Task: estimate the r2SCAN with HSE06 band edges result for the point defect Co_La in A-type La₂O₃.
Answer: emission linewidth at 300 K for electron capture by the 0 charge state 0.67 eV

Task: estimate the r2SCAN result for the point defect V_Hf⁰ in Hf₂(CN₂)N₂ [No. 164] (Hf-rich conditions).
Answer: variation of the total magnetic moment 0.0 μ_B

Task: estimate the r2SCAN with HSE06 band edges result for S on P's site in IrP2 [P21/c] (site 4e at 0.34 0.62 0.13, in the growth that favours it most) (remark: further charges may be stable).
Answer: formation energy at the VBM for charge state +1 -0.04 eV and formation energy at the VBM for charge state 0 1.10 eV

Task: estimate the r2SCAN with HSE06 band edges result for S on O's site in Sc2(SeO3)3 [P63/m] (site 12i at 0.17 0.75 0.58) (remark: further charges may be stable).
Answer: number of unpaired electrons per defect of charge +4 0.00, number of unpaired electrons per defect of charge +3 1, number of unpaired electrons per defect of charge +2 0.00, number of unpaired electrons per defect of charge 0 0.00 and number of unpaired electrons per defect of charge -2 0.00